crystal; case; method; remark; intensity-weighted average harmonic wavenumber [cm^-1]
(101)-oriented alpha-cristobalite SiO2 with 4.9 Q3 Si-OH surface sites per nm²; "band of the C-C stretch of CH3 bonded to C (the lower in wavenumber of 2 such; 2 modes per cell) at the reacting site after the step O-SiMe3* + [AlMe2(OiPr)]2 → O-Al2Me3(OiPr)2* + SiMe4 (earlier: SiMe3(NMe2) binds at O-H and loses NMe2 as HNMe2), lateral cell size 1.6 nm²"; rev-vdW-DF2; "such values missed their lab check in r2SCAN+rVV10; the product may have lower forms"; 828